Simulation summary

PBEsol predicts that Si: the Si(001) surface with 2 B, 1 P and 2 H added, and 2 Si removed, structure 3960bf has a ΔE vs. initial structure of -2.91 eV.

r²SCAN gives ZrO2: monoclinic ZrO2 with 1 Nb added, and 2 O and 1 Zr removed, in charge state +2, structure cc37c3 a ΔE vs. initial structure of -0.33 eV.

PBEsol predicts that WSe2: monolayer WSe2 with 3 Si added and 2 Se removed, structure 3ff135 has a ΔE vs. initial structure of -2.08 eV.

r²SCAN predicts that SiC: 4H-SiC with 4 C added and 1 Si removed, in charge state −2, structure 91eb3c has a ΔE vs. initial structure of -9.33 eV.

PBEsol gives InAs: the InAs(110) surface with 1 O and 1 Si added, structure 289dc5 a ΔE vs. initial structure of 0.26 eV.

PBEsol gives GaN: GaN with 1 F, 1 N and 1 Si added, and 1 Ga removed, structure 702406 a ΔE vs. initial structure of -1.21 eV.

PBEsol gives GaAs: GaAs with 2 N and 1 O added, and 1 As removed, in charge state +1, structure a64d6b a ΔE vs. initial structure of -0.37 eV.

PBEsol gives HfO2: polar orthorhombic HfO2 with 1 C and 1 Zr added, and 1 Hf and 2 O removed, in charge state +2, structure b8cb2c a ΔE vs. initial structure of 0.42 eV.

r²SCAN predicts that InSe: monolayer InSe with 3 S added and 1 Se removed, structure 364dbe has a ΔE vs. initial structure of -2.57 eV.

PBEsol predicts that TiN: the TiN(001) surface with 3 Al added and 1 N removed, structure 843f49 has a ΔE vs. initial structure of 0.66 eV.

PBEsol predicts that SiO2: α-quartz with 1 N and 3 O added, in charge state −1, structure 3141f9 has a ΔE vs. initial structure of -7.90 eV.

PBEsol gives MoS2: monolayer MoS2 with 2 C and 1 O added, and 2 S removed, structure b9b955 a ΔE vs. initial structure of 1.67 eV.